formula; functional; remark; result
a single Mn adatom at an A step (with a square microfacet) of Al(111); transition-state theory on RPBE with r2SCAN+rVV10's prefactor; "the same calculation in r2SCAN+rVV10 missed its lab check on barriers; the adatom is metastable, as it's lower once it enters or rearranges the surface"; "per-path rate constant for interlayer hopping down the step at 25 °C 76000 s⁻¹; per-path rate constant for interlayer hopping down the step at 100 °C 2.5e+06 s⁻¹; per-path rate constant for interlayer hopping down the step at 250 °C 1.3e+08 s⁻¹; per-path rate constant for interlayer hopping down the step at 400 °C 1.2e+09 s⁻¹"
a single Ta adatom at a close-packed step of Rh(100); transition-state theory on PBEsol; the same calculation in r2SCAN+rVV10 missed its lab check on barriers; "per-path rate constant for interlayer hopping down the step at 25 °C 9.4e-24 s⁻¹; per-path rate constant for interlayer hopping down the step at 100 °C 1.2e-16 s⁻¹; per-path rate constant for interlayer hopping down the step at 250 °C 1.5e-08 s⁻¹; per-path rate constant for interlayer hopping down the step at 400 °C 0.00044 s⁻¹"
a single Fe adatom at a B step (with a triangular microfacet) of Cu(111); transition-state theory on PBEsol with r2SCAN+rVV10's prefactor; the same calculation in r2SCAN+rVV10 missed its lab check on barriers; "per-path rate constant for interlayer hopping down the step at 25 °C 1.8 s⁻¹; per-path rate constant for interlayer hopping down the step at 100 °C 510 s⁻¹; per-path rate constant for interlayer hopping down the step at 250 °C 310000 s⁻¹; per-path rate constant for interlayer hopping down the step at 400 °C 1.1e+07 s⁻¹"
adsorbed Nb monomer at a type-B step (triangular microfacet) on Ru(0001); transition-state theory on r2SCAN+rVV10 with PBEsol's prefactor; "this method missed its lab check on barriers; the slab's magnetism may be an artefact"; "per-path rate constant for interlayer hopping down the step at 25 °C 3.3e-05 s⁻¹; per-path rate constant for interlayer hopping down the step at 100 °C 0.080 s⁻¹; per-path rate constant for interlayer hopping down the step at 250 °C 580 s⁻¹; per-path rate constant for interlayer hopping down the step at 400 °C 79000 s⁻¹"
a single Co adatom at an A step (with a square microfacet) of Pt(111); transition-state theory on r2SCAN+rVV10 with PBEsol's prefactor; "this method missed its lab check on barriers; the slab's magnetism may be an artefact"; "per-path rate constant for interlayer hopping down the step at 25 °C 200000 s⁻¹; per-path rate constant for interlayer hopping down the step at 100 °C 5.7e+06 s⁻¹; per-path rate constant for interlayer hopping down the step at 250 °C 2.5e+08 s⁻¹; per-path rate constant for interlayer hopping down the step at 400 °C 2e+09 s⁻¹"
stepped Nb(110) with a close-packed step and a single Nb adatom; transition-state theory on RPBE with PBEsol's prefactor; "the same calculation in r2SCAN+rVV10 missed its lab check on barriers; the slab's magnetism may be an artefact"; "per-path rate constant for interlayer hopping down the step at 25 °C 5.7e-14 s⁻¹; per-path rate constant for interlayer hopping down the step at 100 °C 8.2e-09 s⁻¹; per-path rate constant for interlayer hopping down the step at 250 °C 0.0061 s⁻¹; per-path rate constant for interlayer hopping down the step at 400 °C 11 s⁻¹"
single Ni adatom at a close-packed step of fcc Co(100); transition-state theory on RPBE; the same calculation in r2SCAN+rVV10 missed its lab check on barriers; "per-path rate constant for interlayer hopping down the step at 25 °C 0.0074 s⁻¹; per-path rate constant for interlayer hopping down the step at 100 °C 6.4 s⁻¹; per-path rate constant for interlayer hopping down the step at 250 °C 14000 s⁻¹; per-path rate constant for interlayer hopping down the step at 400 °C 1e+06 s⁻¹"
single tin adatom at an A-type step, with its square microfacet, on Ir(111); transition-state theory on r2SCAN+rVV10; this method missed its lab check on barriers; "per-path rate constant for interlayer hopping down the step at 25 °C 4.3e+09 s⁻¹; per-path rate constant for interlayer hopping down the step at 100 °C 1.4e+10 s⁻¹; per-path rate constant for interlayer hopping down the step at 250 °C 5.2e+10 s⁻¹"
a single Sb adatom at a B step (with a triangular microfacet) of Ti(0001); transition-state theory on PBEsol; "the same calculation in r2SCAN+rVV10 missed its lab check on barriers; the prefactor is assumed, and may be tenfold off"; "per-path rate constant for interlayer hopping down the step at 25 °C 0.45 s⁻¹; per-path rate constant for interlayer hopping down the step at 100 °C 150 s⁻¹; per-path rate constant for interlayer hopping down the step at 250 °C 120000 s⁻¹; per-path rate constant for interlayer hopping down the step at 400 °C 4.8e+06 s⁻¹"
adsorbed In monomer at a type-B step (triangular microfacet) on Zn(0001); transition-state theory on RPBE with r2SCAN+rVV10's prefactor; "the same calculation in r2SCAN+rVV10 missed its lab check on barriers; only a scale, as the barrier is under 3 kT"; per-path rate constant for interlayer hopping down the step at 400 °C 5.2e+10 s⁻¹